silicon(IV) oxide (SiO2) (space group P3121, No. 152), α-quartz structure, in hydrostatic tension
functional: r2SCAN meta-GGA
remark: the structure may change to another form before the highest stress
bond distance r_Si–O (bond with the largest elongation, mean linear strain 10%): 1.698 Å
bond distance r_Si–O (bond with the largest elongation, mean linear strain 12%): 1.725 Å
bond distance r_Si–O (bond with the largest elongation, mean linear strain 14%): 1.753 Å
bond distance r_Si–O (bond with the largest elongation, mean linear strain 16%): 1.781 Å
bond distance r_Si–O (bond with the largest elongation, mean linear strain 18%): 1.810 Å
bond distance r_Si–O (bond with the largest elongation, mean linear strain 18.5%): 1.828 Å